Simulation summary

With GGA-PBEsol, we obtain for a (001)-oriented film of TiSi (titanium monosilicide) (about 10 Å thick) an electronic density of states near the Fermi level (within about 0.2 eV) of 0.843 states/eV per atom. Calculations on a (0001)-oriented film of Li (lithium) (about 10 Å thick, with Sc for the outermost Li) with r²SCAN yield an electronic density of states near the Fermi level (within about 0.2 eV) of 1.215 states/eV per atom. Calculations on a (10-10)-oriented film of PtTe₂ (platinum ditelluride) (about 10 Å thick) with GGA-PBE yield an electronic density of states near the Fermi level (within about 0.2 eV) of 0.483 states/eV per atom. Calculations on a (100)-oriented film of MnO₂ (manganese dioxide) (about 9 Å thick, with S for the outermost O) with DFT-LDA (remark: doubtful) yield an electronic density of states near the Fermi level (within about 0.2 eV) of 0.526 states/eV per atom and a spin polarization around the Fermi energy of 19.61 %. With GGA-PBE, we obtain for a (001)-oriented Sc₅N₄P surface in I4/m (7.1 Å film) an electronic density of states near the Fermi level (within about 0.2 eV) of 0.023 states/eV per atom. Calculations on a (11-20)-oriented ScAuGa surface in P6₃mc (8.9 Å film) with r²SCAN yield an electronic density of states near the Fermi level (within about 0.2 eV) of 0.602 states/eV per atom. Calculations on a (101)-oriented BaCo₂As₂ surface in I4/mmm (3.7 Å film) with GGA-PBEsol yield an electronic density of states near the Fermi level (within about 0.2 eV) of 0.992 states/eV per atom, a spin polarization around the Fermi energy of -59.09 % and a highest spin magnetic moment among all atomic sites of 0.797 μ_B. Calculations on a (010)-oriented ordered Sn₀.₅Ge₀.₂₅Si₀.₂₅ surface in Cm (5.5 Å film) with DFT-LDA (remark: doubtful) yield an electronic density of states near the Fermi level (within about 0.2 eV) of 0.537 states/eV per atom. With DFT-LDA, we obtain for a (10-11)-oriented alpha-bismuth surface (11.3 Å film) (remark: doubtful) an electronic density of states near the Fermi level (within about 0.2 eV) of 0.190 states/eV per atom. Calculations on a (110)-oriented film of CoAl (cobalt aluminide) (about 10 Å thick, with Hf for the outermost Al) with GGA-PBEsol yield an electronic density of states near the Fermi level (within about 0.2 eV) of 0.808 states/eV per atom. Calculations on a (11-20)-oriented ordered Ge₀.₅Si₂.₅C surface in R3m (8.2 Å film) with PBE+D3 yield an electronic density of states near the Fermi level (within about 0.2 eV) of 0.157 states/eV per atom. With GGA-PBE, we obtain for Na₆ZnSn₂ in C2/m an electronic density of states near the Fermi level (within about 0.2 eV) of 0.110 states/eV per atom.